Compound & Space group & Case & Functional & Remark & Result \\
\hline
Ca3Pt8In & Cm & scandium-on-calcium substitution (next to 4 Ca and 12 Pt), 1 out of 9 & optB88-vdW & doubtful: it includes the strain energy of another functional's geometry & substitution energy 0.37 eV \\
high-pressure delta-vanadium(V) oxide & - & - & PBEsol+DMFT & - & largest paramagnetic-state d-shell local moment at long times 0.037 μB; maximum instantaneous local moment of a d shell 1.461 μB \\
Sc2GaAl5N8 & Cm & neutral aluminum vacancy defect (site 2 of 4), 64-atom supercell, elemental reference states & r2SCAN+D3(BJ) & - & E_form 9.83 eV \\
MgScAg2F7 & Imm2 & bromine-on-fluorine substitution (site 1 of 6), 1 out of 28 & rev-vdW-DF2 & doubtful: it includes the strain energy of another functional's geometry & substitution energy 2.36 eV \\
WPt5(010) & Cmmm & 5.9 Å thin film & HSE12s & - & E_vac − E_F 5.01 eV \\
Sc3Cu4Si4 & C2/m & Al substituting for Si (3-fold site), 1 in 12 & r2SCAN & - & substitution energy 1.07 eV \\
Cs2NiH4 & I4/mmm & - & PBEsol & - & calculated lowest direct band-gap energy E_dir 1.391 eV \\
MoSi2-type Ti2Pd(101) & I4/mmm & 8.8 Å thin film & AM05 & - & density of states within about 0.2 eV of the Fermi energy 1.121 states/eV per atom \\